Simulation summary

| crystal | case | functional | remark | energy relative to the bulk rutile (P42/mnm) phase [meV per cation] | energy of the crystal that it was cut from relative to the bulk rutile (P42/mnm) phase [meV per cation] |
|---|---|---|---|---|---|
| unsupported (100) thin film of I41/amd anatase TiO2 with a thickness of 8 metal-atom layers | in-plane lattice relaxed, with areas as cut, bare | PBEsol on r2SCAN+rVV10 geometries | not checked against measurements; these methods wrongly put other TiO2 phases below rutile | 127.1 | -63.4 |